compound, space group, method, result
WHfNa2O6, "R-3, #148", HSE06, computed minimum direct energy gap 3.92 eV; bandgap calculated with spin–orbit coupling (SOC) 3.78 eV; computed direct band gap with SOC 3.80 eV
SnPtPr, "Pnma, #62", r2SCAN, N(E_F) with SOC 0.55 per eV per atom
C4H5N2SCl, "Cmcm, #63", r²SCAN+rVV10, "m_h* along b 1.6 m_e; effective mass of holes in the c direction 4.3 m_e; a-axis hole mass m_h,a 7.3 m_e"
GaBaGeH, "P3m1, #156", r2SCAN, energy spacing of the two uppermost valence bands 0.00 eV
Sn2MnTlCl8, "P-1, #2", HSE06, computed minimum direct energy gap 1.53 eV; bandgap calculated with spin–orbit coupling (SOC) 1.40 eV
Nb2MoRu5B2, P4/mbm, r2SCAN, "ω_p 3.51 eV; root mean square (RMS) electron velocity on the Fermi surface 4.68 ×10⁵ m/s; product of resistivity and mean free path 19.3 ×10⁻¹⁶ Ω m²; minimum unscreened plasma frequency 1.28 eV; ω_p,max 5.80 eV; figure of merit ρλ along the optimal transport axis 7.16 ×10⁻¹⁶ Ω m²"
C14H13BrN2PdS, "P-1, #2", r²SCAN+rVV10, energy above the ground-state hull 255 meV atom⁻¹; cohesive energy of the solid 4.90 eV atom⁻¹; D_calc 2.10 g/cm³
MnRhGe, P-62m, r2SCAN, imaginary part of the interband dielectric function at 0.5 eV 22; imaginary part of the interband dielectric function at 0.75 eV 24; imaginary part of the interband dielectric function at 1 eV 32; imaginary part of the interband dielectric function at 1.25 eV 27; imaginary part of the interband dielectric function at 1.5 eV 22; imaginary part of the interband dielectric function at 2 eV 17
Pd2FrCl8, "P2/m, #10", r²SCAN+rVV10, "ω_p 2.57 eV; root mean square (RMS) electron velocity on the Fermi surface 8.49 ×10⁵ m/s; product of resistivity and mean free path 62.9 ×10⁻¹⁶ Ω m²; minimum unscreened plasma frequency 0.10 eV; ω_p,max 4.45 eV; figure of merit ρλ along the optimal transport axis 21.0 ×10⁻¹⁶ Ω m²"
Cr3Mg2LuS8, "R-3m, #166", r2SCAN, effective hole mass parallel to the ab plane 3.1 m_e; effective mass of holes in the c direction 3.9 m_e
PtCaP, "P2_13, #198", r2SCAN, optical reflectivity R at 450 nm 44 %; optical reflectivity R at 550 nm 41 %; optical reflectivity R at 633 nm 43 %; optical reflectivity R at 650 nm 42 %
Zr4CS5, "C2/m, #12", r2SCAN, electric field gradient V_zz at C -0.49 ×10²¹ V/m²; η_Q(C) 0.11